First-principles data

LaMgPt₂Ga (I-4m2, no. 119); DFT-r2SCAN; G-modulus 22.5 GPa; Young's modulus E 63.2 GPa; Poisson's ratio ν 0.40; theoretical density 10.2 g/cm^3; K 107 GPa; universal anisotropy 0.11
CuMn(SeO₄)₂ (C2/m, no. 12); r2SCAN+U; number of electrons in occupied 3d states per Cu atom 9.2; Cu 3d-band center vs. VBM (occupied states) -4.01 eV; number of electrons in occupied 3d states per Mn atom 5.1; Mn 3d-band center vs. VBM (occupied states) -2.32 eV; number of electrons in occupied 4p states per Se atom 1.4; Se 4p-band center vs. VBM (occupied states) -6.57 eV
U₄Al₇Si₅ (I4/mmm, no. 139); DFT-r2SCAN; ε″ (interband, 3 eV) 17; ε″ (interband, 5 eV) 10
LiCr₂VO₆ (R3, no. 146); r2SCAN+U; electron effective mass 11.00 m_e